First-principles data

| Formula | Space group | System | Method | Result |
|---|---|---|---|---|
| intermetallic Nb2FeAl3 | P63/mmc | - | r²SCAN+DMFT at 600 K with a fixed double counting, paramagnetic | DMFT gap in the paramagnetic phase 0.0 eV |
| V2CP MAX phase | P63/mmc | - | r²SCAN+DMFT at 600 K with a fixed double counting, paramagnetic | DMFT gap in the paramagnetic phase 0.0 eV; DMFT mass enhancement 1.20; DMFT-calculated electronic heat capacity coefficient per f.u. 4.6 mJ/(mol K²); largest equal-time local moment ⟨m_z²⟩^(1/2) from dynamical mean-field theory (DMFT) 1.74 Bohr magnetons; max. long-lived local moment m_z (DMFT, PM phase) 0.10 Bohr magnetons |
| intermetallic V12FeGa3 | Pmmm | u: 7.6, double counting: fixed, bands: r2scan, kelvin: 600 | r²SCAN+DMFT at 600 K with U = 7.6 eV and a fixed double counting, paramagnetic | DMFT gap in the paramagnetic phase 0.0 eV; DMFT mass enhancement 1.43; DMFT-calculated electronic heat capacity coefficient per f.u. 60.6 mJ/(mol K²); max. long-lived local moment m_z (DMFT, PM phase) 0.35 Bohr magnetons; largest equal-time local moment ⟨m_z²⟩^(1/2) from dynamical mean-field theory (DMFT) 1.92 Bohr magnetons |
| rubidium vanadium selenide RbV5Se8 | C2/m | u: 3.9, j: 0.45, double counting: fixed, bands: pbesol, kelvin: 600 | PBEsol+DMFT at 600 K with U = 3.9 eV, J = 0.45 eV and a fixed double counting, paramagnetic | DMFT gap in the paramagnetic phase 0.0 eV; DMFT mass enhancement 2.56; DMFT-calculated electronic heat capacity coefficient per f.u. 120.1 mJ/(mol K²); max. long-lived local moment m_z (DMFT, PM phase) 1.29 Bohr magnetons; largest equal-time local moment ⟨m_z²⟩^(1/2) from dynamical mean-field theory (DMFT) 2.093 Bohr magnetons |
| Y2Co3P4 | P-4m2 | - | r²SCAN+DMFT at 600 K with a fixed double counting, paramagnetic | DMFT gap in the paramagnetic phase 0.0 eV; DMFT mass enhancement 1.49; DMFT-calculated electronic heat capacity coefficient per f.u. 26.0 mJ/(mol K²); largest equal-time local moment ⟨m_z²⟩^(1/2) from dynamical mean-field theory (DMFT) 1.35 Bohr magnetons; max. long-lived local moment m_z (DMFT, PM phase) 0.31 Bohr magnetons |
| intermetallic La12Co6Pb | Im-3 | - | r²SCAN+DMFT at 600 K with a fixed double counting, paramagnetic | DMFT gap in the paramagnetic phase 0.0 eV; DMFT mass enhancement 1.18; DMFT-calculated electronic heat capacity coefficient per f.u. 19.5 mJ/(mol K²); largest equal-time local moment ⟨m_z²⟩^(1/2) from dynamical mean-field theory (DMFT) 1.40 Bohr magnetons; max. long-lived local moment m_z (DMFT, PM phase) 0.12 Bohr magnetons |
| Zr2Ti2C3 | C2/m | - | r²SCAN+DMFT at 600 K with a fixed double counting, paramagnetic | DMFT gap in the paramagnetic phase 0.0 eV; DMFT mass enhancement 1.08; DMFT-calculated electronic heat capacity coefficient per f.u. 6.6 mJ/(mol K²); largest equal-time local moment ⟨m_z²⟩^(1/2) from dynamical mean-field theory (DMFT) 1.50 Bohr magnetons; max. long-lived local moment m_z (DMFT, PM phase) 0.08 Bohr magnetons |
| cobalt vanadium silicide Co2VSi | Fm-3m | - | PBEsol+DMFT at 600 K with a fixed double counting, paramagnetic | DMFT gap in the paramagnetic phase 0.0 eV; DMFT mass enhancement 1.87; DMFT-calculated electronic heat capacity coefficient per f.u. 39.8 mJ/(mol K²); largest equal-time local moment ⟨m_z²⟩^(1/2) from dynamical mean-field theory (DMFT) 1.84 Bohr magnetons; max. long-lived local moment m_z (DMFT, PM phase) 0.60 Bohr magnetons |